{"compound": "TaMo2SbN2", "space_group": "P4mm", "system": "(110) surface, film 8.7 angstroms in thickness", "method": "PBEsol", "average DOS within approximately ±0.2 eV of the Fermi level [states/eV per atom]": 0.462}
{"compound": "orthorhombic OsB2", "space_group": "Pmmn", "system": "C substituting for B, 25% C", "method": "r²SCAN", "average DOS within approximately ±0.4 eV of the Fermi level [states/eV per atom]": 0.179}
{"compound": "Sn3SeTe2", "space_group": "P-3m1", "system": "(10-10) surface, film 11.4 angstroms in thickness", "method": "PBEsol", "average nearest-neighbor distance [Å]": 2.927, "film thickness measured between the outermost atomic centers [Å]": 10.19, "closest atom–atom distance [Å]": 2.801}
{"compound": "MgTaNbO6 (magnesium tantalum niobium oxide)", "space_group": "P-42_1m", "method": "HSE06", "calculated lowest direct band-gap energy E_dir [eV]": 3.877}